Calculated properties

Mo in place of one Al atom in the top plane of the Al-terminated NiAl(100) surface was studied in rev-vdW-DF2 (remark: this method missed its lab check on pure metals), where its energy of segregation from the corresponding site 5.7 Å deep to this site (negative if favorable) equals -0.32 eV.